Calculated properties

Q: What does r2SCAN give for SrMgZnGa₂ (space group I4̄m2) (-0.75% biaxial strain in the (110) plane)?
A: The εzz (z normal to the (110) plane) is 0.502 %.

Q: What does HSE06 give for zircon-type hafnium silicate (-1% biaxial strain in the (110) plane)?
A: The εzz (z normal to the (110) plane) is 1.170 %.

Q: What does r2SCAN give for ZrNi₆Al (space group P4/mmm) (+1.5% biaxial strain in the (110) plane)?
A: The εzz (z normal to the (110) plane) is -1.147 %.

Task: estimate the r2SCAN result for CuGa3As2Te2 (space group P-4m2) (-0.5% biaxial strain in the (110) plane).
Answer: εzz (z normal to the (110) plane) 0.501 %

Q: What does r2SCAN give for ScGa₂AlN₄ (space group P4̄m2) (-2% biaxial strain in the (110) plane)?
A: The εzz (z normal to the (110) plane) is 2.285 %.

Q: What does r2SCAN give for chalcopyrite zinc silicon nitride (+1% biaxial strain in the (110) plane)?
A: The εzz (z normal to the (110) plane) is -0.589 %.

Task: estimate the r2SCAN result for MgC₂ (magnesium acetylide) (space group P4₂/mnm) (+1.6% biaxial strain in the (110) plane).
Answer: εzz (z normal to the (110) plane) -0.441 %

Q: What does r2SCAN give for NaZn₂GaO₄ (space group I4̄2m) (-1% biaxial strain in the (110) plane)?
A: The εzz (z normal to the (110) plane) is 1.101 %.